{"formula": "monoclinic Cu2ZrTe2Se", "sg": "#12", "xc": "DFT (r2SCAN)", "occupation n_5p per Te atom": 4.5, "Te 5p-band center vs. VBM (occupied states) [eV]": -3.26, "occupation n_4p per Se atom": 4.6, "Se 4p-band center vs. VBM (occupied states) [eV]": -3.78}
{"formula": "monoclinic Ag4Zn5Al2", "sg": "#10", "xc": "DFT (r2SCAN)", "real permittivity ε′ at 633 nm": -19, "imaginary permittivity ε″ at 633 nm": 33}
{"formula": "orthorhombic Y2FeC4", "sg": "#72", "xc": "DFT (r2SCAN)", "stiffness coefficient c44 [GPa]": 55.7, "stiffness coefficient c55 [GPa]": 75.3, "stiffness coefficient c66 [GPa]": 44.4}
{"formula": "orthorhombic NbFeB2", "sg": "#62", "xc": "DFT (r2SCAN)", "occupation n_4d per Nb atom": 4.1, "centre of gravity of the occupied Nb 4d states with respect to the Fermi energy [eV]": -3.56, "occupation n_3d per Fe atom": 6.7, "centre of gravity of the occupied Fe 3d states with respect to the Fermi energy [eV]": -2.91, "occupation n_2p per B atom": 2.6, "centre of gravity of the occupied B 2p states with respect to the Fermi energy [eV]": -4.83}
{"formula": "trigonal CsRbNaP", "sg": "#164", "xc": "r2SCAN+rVV10", "volume [Å3/atom]": 35.2}
{"formula": "MgNiPt2", "sg": "Cmmm", "xc": "DFT (r2SCAN)", "occupation n_3d per Ni atom": 8.7, "centre of gravity of the occupied Ni 3d states with respect to the Fermi energy [eV]": -1.80, "occupation n_5d per Pt atom": 9.2, "centre of gravity of the occupied Pt 5d states with respect to the Fermi energy [eV]": -3.43}
{"formula": "monoclinic Mg2MnTiN4", "sg": "#10", "xc": "r2SCAN + SOC", "MAE/V [MJ/m³]": 0.022, "magnetocrystalline anisotropy energy [meV per magnetic atom]": 0.010}
{"formula": "triclinic C4H2N3S2", "sg": "#2", "xc": "r2SCAN + SOC", "spin splitting ΔE_VB [meV]": 0.00, "valence-band spin-splitting constant [eV Å]": 0.00, "magnitude of the conduction-band spin splitting [meV]": 0.00, "k-linear conduction-band spin-splitting coefficient [eV Å]": 0.00}
{"formula": "hexagonal Tb5Zr3Ni16As12", "sg": "#189", "xc": "DFT (r2SCAN)", "mean Tb Bader volume [Å3]": 16.1, "mean Zr Bader volume [Å3]": 13.1, "mean Ni Bader volume [Å3]": 12.8, "mean As Bader volume [Å3]": 18.4}
{"formula": "triclinic C14H38N4NiO10", "sg": "#2", "xc": "r2SCAN+rVV10", "electron effective mass at 8° from the a axis [mₑ]": 41}
{"formula": "tetragonal Mg4Au5In", "sg": "#123", "xc": "DFT (r2SCAN)", "Au 5d contribution to N(E_F) in states per eV per Au atom": 0.051, "In 5s contribution to N(E_F) in states per eV per In atom": 0.17, "In 5p contribution to N(E_F) in states per eV per In atom": 0.34}
{"formula": "cubic double perovskite NaBa2OsO6", "xc": "DFT (r2SCAN)", "bulk modulus B [GPa]": 94}